Calculated properties

I-42d CdSnP2(101) on I-42d AgAlSe2(101) was studied in r2SCAN+rVV10 with dielectric-dependent hybrid r2SCAN band edges (remark: this method missed its lab check), where its hole barrier from CdSnP2 into AgAlSe2 equals 0.58 eV.
Within DFT (r2SCAN), Sr3IrN3 (space group P63/m) is found to have a magnitude of CQ(Ir) of 76.2 MHz and a highest-frequency Ir NQR line of 38.1 MHz.
Within r2SCAN with HSE06 band edges, an interstitial B atom (B_i) in rutile TiO2 (at the allowed chemical potentials that minimize its formation energy) (remark: further charges may be stable) is found to have a defect formation energy E^f for a mid-gap Fermi level of -3.78 eV.
CoNi4Pt3 (space group C2/m) was studied in r2SCAN+SOC, where its orbital contribution to the Co magnetic moment with spins oriented along [−0.78 0 1] equals 0.088 Bohr magnetons and its orbital contribution to the Co magnetic moment with spins oriented along [0.12 0 1] equals 0.083 Bohr magnetons.
Within r2SCAN+SOC, MoCrNiRu (space group Pmmm) is found to have an orbital magnetic moment of chromium with spins along the a axis of -0.008 Bohr magnetons and a μ_orb of Cr (spins ∥ b) of -0.001 Bohr magnetons.
Within DFT (r2SCAN), BaIrO3 (space group Cmcm) is found to have a magnitude of CQ(Ir) of 103 MHz and a highest-frequency Ir NQR line of 53.6 MHz.
Electron carriers in half-Heusler TiIrSb (space group F-43m) was studied in HSE06+SOC, where its thermoelectric power (TEP) at 600 K with doping of 1e+18 per cubic centimetre equals -749 μV/K, its thermoelectric power (TEP) at 600 K with doping of 1e+19 per cubic centimetre equals -551 μV/K, its thermoelectric power (TEP) at 600 K with doping of 1e+20 per cubic centimetre equals -355 μV/K and its thermoelectric power (TEP) at 600 K with doping of 1e+21 per cubic centimetre equals -173 μV/K.
Within r2SCAN+SOC, Ag3SnP7 (space group P21/m) (remark: The undoped crystal's own electrons and holes change the coefficient by 10 μV/K or more up to 10¹⁸ per cm³ at 600 K and up to 10¹⁹ at 900 K, and the second set's often at heavier doping and lower temperature too. Those values hang on the gap, and on giving electrons and holes the same relaxation time. r2SCAN usually makes a gap too narrow. HSE06 gives these bands a gap of 1.09 eV) is found to have an undoped Seebeck coefficient at 300 K of -277 μV/K.
ordered Mg0.2Hg0.8S (space group I-4m2) was studied in r2SCAN+rVV10 and r2SCAN, where its hole-polaron mass m_pol equals 0.83 m₀.
Ag2CuAsO4 (space group P1) was studied in GW (G0W0@r2SCAN), where its calculated Eg (direct) equals 1.49 eV, its Z_VBM equals 0.60, its QP renormalization factor Z_CBM equals 0.64, its calculated Eg (with SOC) equals 0.85 eV and its calculated SOC-corrected minimum direct gap equals 1.47 eV.
Within DFT (r2SCAN), Y3ZnGa (space group Cmcm) is found to have an EFG Vzz (Zn) of -0.69 ×10²¹ V/m², an asymmetry parameter of the electric field gradient at Zn of 0.01, a magnitude of CQ(Zn) of 2.04 MHz, a highest-frequency Zn NQR line of 0.612 MHz and an asymmetry parameter of the electric field gradient at Ga of 0.01.
Gold-197 Mössbauer spectra of BaAu2SiS4 (space group I222) was studied in r2SCAN+rVV10, where its ΔEQ(Au) equals -4.70 mm/s, its EFG Vzz (Au) equals -44.3 ×10²¹ V/m² and its asymmetry parameter of the electric field gradient at Au equals 0.01.
BaSrIr (space group P2_1/m) was studied in r2SCAN+rVV10, where its energy above hull (E_hull) equals 36 meV per atom, its crystal binding energy relative to isolated atoms equals 4.12 eV atom⁻¹, its density of states at the Fermi level equals 0.65 per eV per atom, its Sommerfeld parameter γ from the bare DOS at EF equals 4.56 mJ/(mol K²) and its calculated density equals 5.80 g/cm³.
Within r2SCAN+SOC, Bi3InO7 (space group C222_1) (remark: The undoped crystal's own electrons and holes change the coefficient by 10 μV/K or more up to 10¹⁹ per cm³ at 300 K, up to 10²⁰ at 600 K and up to 10²¹ at 900 K, and the second set's often at heavier doping and lower temperature too. Those values hang on the gap, and on giving electrons and holes the same relaxation time. r2SCAN usually makes a gap too narrow. HSE06 gives these bands a gap of 0.39 eV) is found to have a Seebeck tensor component Saa at 300 K without doping of -301 μV/K, a Seebeck tensor component Saa at 600 K without doping of -121 μV/K and an intrinsic Seebeck coefficient along the b axis at 300 K of -50 μV/K.
Within r2SCAN+rVV10, iridium-193 Mössbauer spectra of Sr2MgIr (space group R3m) is found to have a ΔEQ(Ir) of 1.02 mm/s, an EFG Vzz (Ir) of 6.61 ×10²¹ V/m² and an asymmetry parameter of the electric field gradient at Ir of 0.00.
SmCd2 (space group P6/mmm) was studied in DFT (r2SCAN), where its energy above hull (E_hull) equals 0.0 meV per atom.
CuPdCl4 (space group P-1) was studied in r2SCAN+rVV10, where its electron DOS effective mass equals 13 m₀, its effective density of states in the conduction band at 300 K equals 1.2e+21 cm^-3, its separation between the lowest conduction band and the next one of the same spin equals 0.57 eV, its mh equals 2.8 m₀, its m*_DOS,h equals 3.0 m₀ and its Nv at 300 K equals 1.3e+20 cm^-3.
The O vacancy (VO) in AgIn(SO4)2 (space group C2/m) (on the 4i (0.27, 0, 0.11) site) was studied in DD-RSH-CAM (remark: further charges may be stable), where its (2+/0) level relative to the valence band maximum equals 2.68 eV and its (2+/0) level's depth below the conduction band minimum equals 4.41 eV.
Within r2SCAN+SOC, Mg3CoRh2Sn3 (space group P-62m) is found to have a magnetocrystalline anisotropy constant of 0.32 MJ/m³ and a MCA energy of 0.31 meV per magnetic atom.
Within r2SCAN+rVV10 with HSE06 band edges, cubic InAs(110)/orthorhombic PdSe2(001) (remark: this method missed its lab check) is found to have a hole barrier from InAs into PdSe2 of -0.06 eV and an electron barrier from PdSe2 into InAs of -0.38 eV.
Zr3Fe8Ir (space group R3m) was studied in r2SCAN+SOC, where its magnetocrystalline anisotropy constant equals 4.02 MJ/m³, its MCA energy equals 0.54 meV per magnetic atom, its anisotropy field equals 8.3 T, its κ (magnetic hardness) equals 1.85 and its theoretical limit of the magnetic energy product (BH)_max equals 293 kJ/m³.
Within r2SCAN+rVV10, U3TiSb5 (space group P63/mcm) is found to have a U-6d N(EF) per eV per U atom of 0.23, a U-5f N(EF) per eV per U atom of 0.99, a Ti-3d N(EF) per eV per Ti atom of 0.91, a Sb-5s N(EF) per eV per Sb atom of 0.015 and a Sb-5p N(EF) per eV per Sb atom of 0.22.
Tin-119 Mössbauer spectra of Ba8InSn2 (space group Immm) was studied in DFT (r2SCAN), where its Sn isomer shift relative to CaSnO3 or SnO2 equals 1.95 mm/s.
Ba4Cu (space group Pm-3m) was studied in DFT (r2SCAN), where its magnetization M equals 0.00 μ_B/atom.